DFT results

Q: What does HSE06 hybrid DFT give for a C dangling bond back-bonded to three Si atoms near the interface of SiO$_{2}$ on the polar (0001) and (000-1) faces of 4H-SiC (0.8 Å into the 4H-SiC from interface 2, the C face, (000-1), of 4H-SiC against SiO2, total charge 0, reaction: C-H + HCl → C-Cl + H2) (remark: one path at one site in one model; not checked against measurements)?
A: The E$_{TS}$ − [E(neutral passivated site) + E(HCl, gas)] is 6.74 eV and the asymptotic reaction energy (separated reactants to separated products) is 2.22 eV.